DFT results

MoCl5 adsorbed on amorphous SiO₂ with 4.1 Si-CH₃ groups/nm² (1.45 nm² cell) was studied in HSE06-D3(BJ)//r²SCAN+rVV10 (remark: not checked against measurements; one patch of a glass that a learned potential made; the slab may have a lower form), where its molecular adsorption energy (negative if bound) equals -0.75 eV.

Within optB88-vdW//r²SCAN+rVV10, bis(ethylcyclopentadienyl)ruthenium adsorbed on a full inhibitor layer of hexanethiol (bound by HexSH → C6H13S* + ½ H2; 5.7 per nm²) on Ru(0001) (clean surface) (1.57 nm² cell) (remark: not checked against measurements) is found to have a molecular adsorption energy (negative if bound) of -0.57 eV.

Pentakis(dimethylamido)tantalum adsorbed on a full inhibitor layer of acetylacetone (enol) (bound by Hacac → C5H7O2* + ½ H2; 2.7 per nm²) on W(110) (clean surface) (1.48 nm² cell) was studied in r²SCAN+rVV10 (remark: not checked against measurements), where its molecular adsorption energy (negative if bound) equals -0.83 eV.

Within ωB97M-V//r²SCAN+rVV10, tetrakis(ethylmethylamido)hafnium adsorbed on amorphous Si₃N₄ with 4.3×10¹⁴ cm⁻² NH₂ and 4.3×10¹⁴ cm⁻² NH (2.33 nm² cell) (remark: not checked against measurements; one patch of a glass that a learned potential made; the slab has a lower form) is found to have a molecular adsorption energy (negative if bound) of -1.38 eV.

Within rev-vdW-DF2//r²SCAN+rVV10, tricarbonyl(trimethylenemethane)ruthenium adsorbed on a full inhibitor layer of acetylacetone (enol) (bound by Hacac + OH* → C5H7O2* + H2O; 3.3 per nm²), less one molecule per cell, on a-HfO₂ with an OH site density of 6.7 sites/nm² (1.19 nm² cell) (remark: not checked against measurements; one patch of a glass that a learned potential made) is found to have a molecular adsorption energy (negative if bound) of -0.42 eV.

Within rev-vdW-DF2//r²SCAN+rVV10, pyridine adsorbed on Ru(0001) surface covered by disordered RuO₂ with 3.8 OH/nm² (Ru native-oxide model) (1.57 nm² cell) (remark: not checked against measurements; includes a rearrangement of the surface; its electronic state is in doubt; one patch of a glass that a learned potential made) is found to have a molecular adsorption energy (negative if bound) of -1.36 eV.

MoO2Cl2 adsorbed on a full inhibitor layer of trimethoxy(phenyl)silane (bound by SiPh(OMe)3 → SiC8H11O2* + CH3O*; 1.1 per nm²) on bare (100) face of TiN (1.78 nm² cell) was studied in r²SCAN+rVV10 (remark: not checked against measurements; its electronic state is in doubt), where its molecular adsorption energy (negative if bound) equals -5.22 eV.

Within HSE06-D3(BJ)//r²SCAN+rVV10, phenylphosphonic acid adsorbed on a-Al₂O₃ with an OH site density of 7.2 sites/nm² (1.11 nm² cell) (remark: not checked against measurements; includes a surface proton's move; one patch of a glass that a learned potential made; the slab has a lower form) is found to have a molecular adsorption energy (negative if bound) of -2.55 eV.

Tetrakis(tert-butoxo)hafnium adsorbed on a full inhibitor layer of acetylacetone (enol) (bound by Hacac → C5H7O2* + ½ H2; 2.7 per nm²), less one molecule per cell, on Cu(111) (clean surface) (1.48 nm² cell) was studied in optB88-vdW//r²SCAN+rVV10 (remark: not checked against measurements; the inhibitors move aside, over an unknown barrier), where its molecular adsorption energy (negative if bound) equals -1.35 eV.